{"formula": "single gas-phase pair of neutral S and As atoms", "case": "minimum-energy electronic state among those found", "xc": "scalar-relativistic r2SCAN", "energy of the HOMO with the atoms 1.1 Å apart [eV]": -2.58, "energy of the HOMO with the atoms 1.2 Å apart [eV]": -2.72, "energy of the HOMO with the atoms 1.3 Å apart [eV]": -2.92, "energy of the HOMO with the atoms 1.4 Å apart [eV]": -3.16, "energy of the HOMO with the atoms 1.5 Å apart [eV]": -3.43, "energy of the HOMO with the atoms 1.6 Å apart [eV]": -3.71}
{"formula": "single gas-phase pair of neutral Al and Au atoms", "case": "minimum-energy electronic state among those found", "xc": "scalar-relativistic r2SCAN", "energy of the HOMO with the atoms 2 Å apart [eV]": -5.10}
{"formula": "single gas-phase pair of neutral Se and Hg atoms", "case": "minimum-energy electronic state among those found", "xc": "scalar-relativistic r2SCAN", "energy of the HOMO with the atoms 1.4 Å apart [eV]": -6.19, "energy of the HOMO with the atoms 1.5 Å apart [eV]": -6.11, "energy of the HOMO with the atoms 1.6 Å apart [eV]": -6.05, "energy of the HOMO with the atoms 1.8 Å apart [eV]": -5.93, "energy of the HOMO with the atoms 2 Å apart [eV]": -5.80, "energy of the HOMO with the atoms 2.2 Å apart [eV]": -5.65}
{"formula": "single gas-phase pair of neutral B and Ne atoms", "case": "minimum-energy electronic state among those found", "xc": "scalar-relativistic r2SCAN", "energy of the HOMO with the atoms 2 Å apart [eV]": -4.28, "energy of the HOMO with the atoms 2.2 Å apart [eV]": -4.38, "energy of the HOMO with the atoms 2.4 Å apart [eV]": -4.46, "energy of the HOMO with the atoms 2.6 Å apart [eV]": -4.51}
{"formula": "single gas-phase pair of neutral Sr and I atoms", "case": "minimum-energy electronic state among those found", "xc": "scalar-relativistic r2SCAN", "energy of the HOMO with the atoms 1.4 Å apart [eV]": -2.52, "energy of the HOMO with the atoms 1.5 Å apart [eV]": -3.13, "energy of the HOMO with the atoms 1.6 Å apart [eV]": -3.21, "energy of the HOMO with the atoms 1.8 Å apart [eV]": -3.12, "energy of the HOMO with the atoms 2 Å apart [eV]": -3.06, "energy of the HOMO with the atoms 2.2 Å apart [eV]": -3.15}
{"formula": "single gas-phase pair of neutral Ga and Te atoms", "case": "minimum-energy electronic state among those found", "xc": "scalar-relativistic r2SCAN", "energy of the HOMO with the atoms 0.8 Å apart [eV]": -2.03, "energy of the HOMO with the atoms 0.9 Å apart [eV]": -2.25, "energy of the HOMO with the atoms 1 Å apart [eV]": -2.66, "energy of the HOMO with the atoms 1.1 Å apart [eV]": -3.14, "energy of the HOMO with the atoms 1.2 Å apart [eV]": -3.61, "energy of the HOMO with the atoms 1.3 Å apart [eV]": -4.05}
{"formula": "an isolated pair of neutral Y and Zr atoms", "case": "lowest electronic state found", "xc": "scalar-relativistic r2SCAN", "energy of the HOMO with the atoms 0.7 Å apart [eV]": -4.97, "energy of the HOMO with the atoms 0.8 Å apart [eV]": -4.88, "energy of the HOMO with the atoms 0.9 Å apart [eV]": -4.91, "energy of the HOMO with the atoms 1 Å apart [eV]": -4.91, "energy of the HOMO with the atoms 1.1 Å apart [eV]": -4.50, "energy of the HOMO with the atoms 1.2 Å apart [eV]": -4.17}
{"formula": "an isolated pair of neutral Al and Re atoms", "case": "lowest electronic state found", "xc": "scalar-relativistic r2SCAN", "energy of the HOMO with the atoms 2 Å apart [eV]": -4.70, "energy of the HOMO with the atoms 2.2 Å apart [eV]": -4.32}
{"formula": "single gas-phase pair of neutral O and Ta atoms", "case": "minimum-energy electronic state among those found", "xc": "scalar-relativistic r2SCAN", "energy of the HOMO with the atoms 0.2 Å apart [eV]": -3.15, "energy of the HOMO with the atoms 0.25 Å apart [eV]": -3.11, "energy of the HOMO with the atoms 0.3 Å apart [eV]": -3.14, "energy of the HOMO with the atoms 0.35 Å apart [eV]": -3.52, "energy of the HOMO with the atoms 0.4 Å apart [eV]": -4.02, "energy of the HOMO with the atoms 0.45 Å apart [eV]": -4.26}
{"formula": "an isolated pair of neutral Ru and Te atoms", "case": "lowest electronic state found", "xc": "scalar-relativistic r2SCAN", "energy of the HOMO with the atoms 1.4 Å apart [eV]": -4.26, "energy of the HOMO with the atoms 1.5 Å apart [eV]": -4.61, "energy of the HOMO with the atoms 1.6 Å apart [eV]": -4.69, "energy of the HOMO with the atoms 1.8 Å apart [eV]": -4.68, "energy of the HOMO with the atoms 2 Å apart [eV]": -4.90, "energy of the HOMO with the atoms 2.2 Å apart [eV]": -4.88}
{"formula": "an isolated pair of neutral He and Sb atoms", "case": "lowest electronic state found", "xc": "scalar-relativistic r2SCAN", "energy of the HOMO with the atoms 0.8 Å apart [eV]": -5.31, "energy of the HOMO with the atoms 0.9 Å apart [eV]": -5.12, "energy of the HOMO with the atoms 1 Å apart [eV]": -4.98, "energy of the HOMO with the atoms 1.1 Å apart [eV]": -4.86, "energy of the HOMO with the atoms 1.2 Å apart [eV]": -4.76, "energy of the HOMO with the atoms 1.3 Å apart [eV]": -4.67}
{"formula": "single gas-phase pair of neutral Se and Sn atoms", "case": "minimum-energy electronic state among those found", "xc": "scalar-relativistic r2SCAN", "energy of the HOMO with the atoms 2.2 Å apart [eV]": -6.48}
{"formula": "an isolated pair of neutral Xe and Hf atoms", "case": "lowest electronic state found", "xc": "scalar-relativistic r2SCAN", "energy of the HOMO with the atoms 1.5 Å apart [eV]": -3.52, "energy of the HOMO with the atoms 1.6 Å apart [eV]": -3.10, "energy of the HOMO with the atoms 1.8 Å apart [eV]": -2.98, "energy of the HOMO with the atoms 2 Å apart [eV]": -3.05, "energy of the HOMO with the atoms 2.2 Å apart [eV]": -2.97, "energy of the HOMO with the atoms 2.4 Å apart [eV]": -2.99}
{"formula": "single gas-phase pair of neutral Cr and Ru atoms", "case": "minimum-energy electronic state among those found", "xc": "scalar-relativistic r2SCAN", "energy of the HOMO with the atoms 0.25 Å apart [eV]": -4.50, "energy of the HOMO with the atoms 0.3 Å apart [eV]": -7.80, "energy of the HOMO with the atoms 0.35 Å apart [eV]": -6.93, "energy of the HOMO with the atoms 0.4 Å apart [eV]": -5.61, "energy of the HOMO with the atoms 0.45 Å apart [eV]": -3.57, "energy of the HOMO with the atoms 0.5 Å apart [eV]": -3.35}
{"formula": "single gas-phase pair of neutral H and Mg atoms", "case": "minimum-energy electronic state among those found", "xc": "scalar-relativistic r2SCAN", "energy of the HOMO with the atoms 0.6 Å apart [eV]": -3.49, "energy of the HOMO with the atoms 0.7 Å apart [eV]": -3.54, "energy of the HOMO with the atoms 0.8 Å apart [eV]": -3.59, "energy of the HOMO with the atoms 0.9 Å apart [eV]": -3.65, "energy of the HOMO with the atoms 1 Å apart [eV]": -3.72, "energy of the HOMO with the atoms 1.1 Å apart [eV]": -3.79}
{"formula": "single gas-phase pair of neutral B and S atoms", "case": "minimum-energy electronic state among those found", "xc": "scalar-relativistic r2SCAN", "energy of the HOMO with the atoms 1.3 Å apart [eV]": -7.11, "energy of the HOMO with the atoms 1.4 Å apart [eV]": -7.39}
{"formula": "an isolated pair of neutral Ni and As atoms", "case": "lowest electronic state found", "xc": "scalar-relativistic r2SCAN", "energy of the HOMO with the atoms 0.6 Å apart [eV]": -4.75, "energy of the HOMO with the atoms 0.7 Å apart [eV]": -6.27, "energy of the HOMO with the atoms 0.8 Å apart [eV]": -6.60, "energy of the HOMO with the atoms 0.9 Å apart [eV]": -5.19, "energy of the HOMO with the atoms 1 Å apart [eV]": -4.99, "energy of the HOMO with the atoms 1.1 Å apart [eV]": -5.43}
{"formula": "single gas-phase pair of neutral Be and Tl atoms", "case": "minimum-energy electronic state among those found", "xc": "scalar-relativistic r2SCAN", "energy of the HOMO with the atoms 1 Å apart [eV]": -5.34, "energy of the HOMO with the atoms 1.1 Å apart [eV]": -5.29, "energy of the HOMO with the atoms 1.2 Å apart [eV]": -5.22, "energy of the HOMO with the atoms 1.3 Å apart [eV]": -5.13, "energy of the HOMO with the atoms 1.4 Å apart [eV]": -5.03, "energy of the HOMO with the atoms 1.5 Å apart [eV]": -4.91}
{"formula": "an isolated pair of neutral F atoms", "case": "lowest electronic state found", "xc": "scalar-relativistic r2SCAN", "energy of the HOMO with the atoms 0.3 Å apart [eV]": -5.38, "energy of the HOMO with the atoms 0.35 Å apart [eV]": -4.65, "energy of the HOMO with the atoms 0.4 Å apart [eV]": -4.09, "energy of the HOMO with the atoms 0.45 Å apart [eV]": -3.64, "energy of the HOMO with the atoms 0.5 Å apart [eV]": -2.62, "energy of the HOMO with the atoms 0.6 Å apart [eV]": -1.09}
{"formula": "single gas-phase pair of neutral Na and Ti atoms", "case": "minimum-energy electronic state among those found", "xc": "scalar-relativistic r2SCAN", "energy of the HOMO with the atoms 1.5 Å apart [eV]": -3.31, "energy of the HOMO with the atoms 1.6 Å apart [eV]": -3.35, "energy of the HOMO with the atoms 1.8 Å apart [eV]": -3.34, "energy of the HOMO with the atoms 2 Å apart [eV]": -3.22, "energy of the HOMO with the atoms 2.2 Å apart [eV]": -3.02, "energy of the HOMO with the atoms 2.4 Å apart [eV]": -2.84}
{"formula": "an isolated pair of neutral Na and Lu atoms", "case": "lowest electronic state found", "xc": "scalar-relativistic r2SCAN", "energy of the HOMO with the atoms 2 Å apart [eV]": -2.87, "energy of the HOMO with the atoms 2.2 Å apart [eV]": -2.77, "energy of the HOMO with the atoms 2.4 Å apart [eV]": -2.65, "energy of the HOMO with the atoms 2.6 Å apart [eV]": -2.52, "energy of the HOMO with the atoms 2.8 Å apart [eV]": -2.92, "energy of the HOMO with the atoms 3 Å apart [eV]": -2.94}
{"formula": "an isolated pair of neutral S and Br atoms", "case": "lowest electronic state found", "xc": "scalar-relativistic r2SCAN", "energy of the HOMO with the atoms 0.2 Å apart [eV]": -4.24, "energy of the HOMO with the atoms 0.25 Å apart [eV]": -5.02, "energy of the HOMO with the atoms 0.3 Å apart [eV]": -4.93, "energy of the HOMO with the atoms 0.35 Å apart [eV]": -4.22, "energy of the HOMO with the atoms 0.4 Å apart [eV]": -3.33, "energy of the HOMO with the atoms 0.45 Å apart [eV]": -2.60}
{"formula": "single gas-phase pair of neutral S and Cd atoms", "case": "minimum-energy electronic state among those found", "xc": "scalar-relativistic r2SCAN", "energy of the HOMO with the atoms 0.6 Å apart [eV]": -2.73, "energy of the HOMO with the atoms 0.7 Å apart [eV]": -4.26, "energy of the HOMO with the atoms 0.8 Å apart [eV]": -6.39, "energy of the HOMO with the atoms 0.9 Å apart [eV]": -7.00, "energy of the HOMO with the atoms 1 Å apart [eV]": -7.30, "energy of the HOMO with the atoms 1.1 Å apart [eV]": -7.04}
{"formula": "free, non-ionized osmium atom", "case": "energetically lowest solution found without spin restriction", "xc": "scalar-relativistic r2SCAN", "highest occupied orbital energy [eV]": -5.02}
{"formula": "single gas-phase pair of neutral Ta and Bi atoms", "case": "minimum-energy electronic state among those found", "xc": "scalar-relativistic r2SCAN", "energy of the HOMO with the atoms 1 Å apart [eV]": -4.57, "energy of the HOMO with the atoms 1.1 Å apart [eV]": -4.07, "energy of the HOMO with the atoms 1.2 Å apart [eV]": -4.82, "energy of the HOMO with the atoms 1.3 Å apart [eV]": -4.25, "energy of the HOMO with the atoms 1.4 Å apart [eV]": -4.41, "energy of the HOMO with the atoms 1.5 Å apart [eV]": -4.41}
{"formula": "single gas-phase pair of neutral Pd and La atoms", "case": "minimum-energy electronic state among those found", "xc": "scalar-relativistic r2SCAN", "energy of the HOMO with the atoms 0.35 Å apart [eV]": -2.01, "energy of the HOMO with the atoms 0.4 Å apart [eV]": -2.40, "energy of the HOMO with the atoms 0.45 Å apart [eV]": -4.45, "energy of the HOMO with the atoms 0.5 Å apart [eV]": -5.49, "energy of the HOMO with the atoms 0.6 Å apart [eV]": -4.51, "energy of the HOMO with the atoms 0.7 Å apart [eV]": -3.87}
{"formula": "single gas-phase pair of neutral K and Bi atoms", "case": "minimum-energy electronic state among those found", "xc": "scalar-relativistic r2SCAN", "energy of the HOMO with the atoms 2.2 Å apart [eV]": -3.60, "energy of the HOMO with the atoms 2.4 Å apart [eV]": -3.22, "energy of the HOMO with the atoms 2.6 Å apart [eV]": -3.03, "energy of the HOMO with the atoms 2.8 Å apart [eV]": -3.09, "energy of the HOMO with the atoms 3 Å apart [eV]": -3.12}
{"formula": "single gas-phase pair of neutral Co and Sb atoms", "case": "minimum-energy electronic state among those found", "xc": "scalar-relativistic r2SCAN", "energy of the HOMO with the atoms 0.7 Å apart [eV]": -5.46, "energy of the HOMO with the atoms 0.8 Å apart [eV]": -5.71, "energy of the HOMO with the atoms 0.9 Å apart [eV]": -5.87, "energy of the HOMO with the atoms 1 Å apart [eV]": -5.18, "energy of the HOMO with the atoms 1.1 Å apart [eV]": -5.37, "energy of the HOMO with the atoms 1.2 Å apart [eV]": -4.82}
{"formula": "single gas-phase pair of neutral Kr and Zr atoms", "case": "minimum-energy electronic state among those found", "xc": "scalar-relativistic r2SCAN", "energy of the HOMO with the atoms 1.3 Å apart [eV]": -4.11, "energy of the HOMO with the atoms 1.4 Å apart [eV]": -3.48, "energy of the HOMO with the atoms 1.5 Å apart [eV]": -3.13, "energy of the HOMO with the atoms 1.6 Å apart [eV]": -2.95, "energy of the HOMO with the atoms 1.8 Å apart [eV]": -3.02, "energy of the HOMO with the atoms 2 Å apart [eV]": -3.18}
{"formula": "an isolated pair of neutral Mn and Re atoms", "case": "lowest electronic state found", "xc": "scalar-relativistic r2SCAN", "energy of the HOMO with the atoms 0.7 Å apart [eV]": -4.66, "energy of the HOMO with the atoms 0.8 Å apart [eV]": -4.33, "energy of the HOMO with the atoms 0.9 Å apart [eV]": -4.29, "energy of the HOMO with the atoms 1 Å apart [eV]": -4.27, "energy of the HOMO with the atoms 1.1 Å apart [eV]": -3.52, "energy of the HOMO with the atoms 1.2 Å apart [eV]": -3.55}
{"formula": "single gas-phase pair of neutral Sc and Os atoms", "case": "minimum-energy electronic state among those found", "xc": "scalar-relativistic r2SCAN", "energy of the HOMO with the atoms 1.3 Å apart [eV]": -3.22, "energy of the HOMO with the atoms 1.4 Å apart [eV]": -3.37, "energy of the HOMO with the atoms 1.5 Å apart [eV]": -3.61, "energy of the HOMO with the atoms 1.6 Å apart [eV]": -3.90, "energy of the HOMO with the atoms 1.8 Å apart [eV]": -4.04, "energy of the HOMO with the atoms 2 Å apart [eV]": -3.79}
{"formula": "single gas-phase pair of neutral C and Mo atoms", "case": "minimum-energy electronic state among those found", "xc": "scalar-relativistic r2SCAN", "energy of the HOMO with the atoms 0.125 Å apart [eV]": -5.06, "energy of the HOMO with the atoms 0.15 Å apart [eV]": -5.09, "energy of the HOMO with the atoms 0.2 Å apart [eV]": -5.14, "energy of the HOMO with the atoms 0.25 Å apart [eV]": -4.53, "energy of the HOMO with the atoms 0.3 Å apart [eV]": -3.48, "energy of the HOMO with the atoms 0.35 Å apart [eV]": -3.15}